DFT results

SrPbTi2O6 in Pmm2, +3% shear strain between [001] and [100] by DFT (r2SCAN) (remark: doubtful: two programs disagree under PBEsol) → harmonic mean of the directional hole effective masses 1.050 m_e
ordered Cd0.5Zn0.5S0.5Se0.5 in P3m1, +1.5% biaxial strain in the (0001) plane by PBEsol+D3 → harmonic mean of the directional hole effective masses 0.287 m_e
NbBi2LiO6 in Pm, +1% biaxial strain in the (010) plane by DFT (PBE) → harmonic mean of the directional hole effective masses 2.454 m_e
SrSnS2 in P21/c by DFT (r2SCAN) → harmonic mean of the directional hole effective masses 0.306 m_e
TaBiSr2O6 in Pmm2, at 6 GPa by DFT (r2SCAN) (remark: doubtful) → harmonic mean of the directional hole effective masses 1.190 m_e
ordered PbZr0.5Ti0.5O3 in P4/mmm, started as P4/mmm by DFT (PBE) → harmonic mean of the directional hole effective masses 0.457 m_e, Voigt–Reuss–Hill shear modulus 83.30 GPa, VRH-averaged elastic modulus E 213.6 GPa, elastic stiffness c11 276.1 GPa, elastic stiffness c12 117.8 GPa; vs lab value: PbZr0.5Ti0.5O3 (alloy): shear modulus = 30 GPa (ceramic, sample possibly porous)
ScGeSe2I in I-4m2 by DFT-LDA (remark: doubtful) → harmonic mean of the directional hole effective masses 1.646 m_e
Mg3GeO4 in Cm by rev-vdW-DF2 (remark: doubtful) → harmonic mean of the directional hole effective masses 2.299 m_e
ordered AlP0.25As0.75 in Amm2 by DFT (PBE) → harmonic mean of the directional hole effective masses 0.252 m_e, Voigt–Reuss–Hill shear modulus 42.63 GPa, VRH-averaged elastic modulus E 106.3 GPa
MgSn5O6 in P4mm by optB88-vdW → harmonic mean of the directional hole effective masses 1.494 m_e
In2O3 in Pbca, -3% biaxial strain in the (001) plane by DFT (PBE) (remark: doubtful) → harmonic mean of the directional hole effective masses 2.650 m_e, strain energy per atom 16.84 meV/atom
InAlO3 in C2/m by DFT (PBE) (remark: doubtful) → harmonic mean of the directional hole effective masses 4.304 m_e
2H-SiC, -2.25% uniaxial strain along [11-20] by DFT (PBEsol) → harmonic mean of the directional hole effective masses 0.689 m_e, strain energy per atom 8.144 meV/atom, uniaxial stress σ (positive in tension) -11.30 GPa; vs lab value: unstrained SiC (α, hexagonal, P63mc): hole mass = 1 m_e
GaInO3 in R32, -1% biaxial strain in the (0001) plane by DFT (PBEsol) (remark: doubtful) → harmonic mean of the directional hole effective masses 2.173 m_e
monoclinic LaTaO4 in P21/c, +1% uniaxial strain along [010], other dimensions held by DFT (r2SCAN) → harmonic mean of the directional hole effective masses 2.079 m_e, strain energy per atom 0.993 meV/atom, uniaxial stress σ (positive in tension) 2.779 GPa
CsBa2PI2 in P-6m2 by PBEsol+D3(BJ) (remark: doubtful) → harmonic mean of the directional hole effective masses 2.255 m_e